{"formula": "hexagonal PdRuSi", "sg": "P-62m", "case": "(0001) biaxial strain, ε = -1%", "xc": "PBE", "density of electronic states g(E) within roughly 0.2 eV on either side of the Fermi level [states/eV per atom]": 0.950, "largest on-site spin moment [μB]": 0.000}
{"formula": "Ni3Si", "sg": "Pm-3m", "case": "at 5 GPa", "xc": "r2SCAN", "remark": "doubtful", "density of electronic states g(E) within roughly 0.2 eV on either side of the Fermi level [states/eV per atom]": 0.449}
{"formula": "cubic MnRhNiSn", "sg": "F-43m", "xc": "rSCAN", "density of electronic states g(E) within roughly 0.2 eV on either side of the Fermi level [states/eV per atom]": 0.697, "average Fermi velocity [10⁵ m/s]": 4.335, "spin polarisation in the vicinity of the Fermi level [%]": -44.19, "largest on-site spin moment [μB]": 3.913}
{"formula": "orthorhombic Ta2W3", "sg": "Fmmm", "case": "+1% strain applied along the [100] axis", "xc": "PBEsol", "density of electronic states g(E) within roughly 0.2 eV on either side of the Fermi level [states/eV per atom]": 0.579, "strain energy [meV/atom]": 1.571, "uniaxial normal stress (compression negative) [GPa]": 2.682}
{"formula": "orthorhombic HfCrN", "sg": "Cmmm", "xc": "PBE", "density of electronic states g(E) within roughly 0.2 eV on either side of the Fermi level [states/eV per atom]": 0.821, "spin polarisation in the vicinity of the Fermi level [%]": 10.01, "largest on-site spin moment [μB]": 0.786}
{"formula": "rhombohedral SrTiNi2As2", "sg": "R3m", "xc": "PBEsol", "density of electronic states g(E) within roughly 0.2 eV on either side of the Fermi level [states/eV per atom]": 0.348}
{"formula": "Zr2Sn2SSe7", "case": "sheet, +1.2% uniaxial strain in its plane, at right angles to a shortest lattice vector", "xc": "PBEsol", "density of electronic states g(E) within roughly 0.2 eV on either side of the Fermi level [states/eV per atom]": 0.191, "strain energy [meV/atom]": 0.626, "2D uniaxial stress σ (positive in tension) [N/m]": 0.547}
{"formula": "BaCdVO4", "sg": "I4mm", "xc": "LDA+U", "density of electronic states g(E) within roughly 0.2 eV on either side of the Fermi level [states/eV per atom]": 0.294, "spin polarisation in the vicinity of the Fermi level [%]": 99.86, "largest on-site spin moment [μB]": 1.036}
{"formula": "monoclinic Ag2CuSn", "sg": "Pm", "case": "(001) biaxial strain, ε = +2.4%", "xc": "PBEsol", "density of electronic states g(E) within roughly 0.2 eV on either side of the Fermi level [states/eV per atom]": 0.279, "half-trace of the in-plane stress tensor (compression negative) [GPa]": 2.474}
{"formula": "TaWCo6", "sg": "P-6m2", "xc": "PBEsol", "density of electronic states g(E) within roughly 0.2 eV on either side of the Fermi level [states/eV per atom]": 0.960}
{"formula": "cubic La3Tl", "sg": "Pm-3m", "case": "(001) biaxial strain, ε = +1.2%", "xc": "rev-vdW-DF2", "density of electronic states g(E) within roughly 0.2 eV on either side of the Fermi level [states/eV per atom]": 1.313, "average Fermi velocity [10⁵ m/s]": 2.917}
{"formula": "monoclinic Pt2PdNiSi4", "sg": "Pm", "case": "pressurized to 15 GPa", "xc": "LDA", "density of electronic states g(E) within roughly 0.2 eV on either side of the Fermi level [states/eV per atom]": 0.268}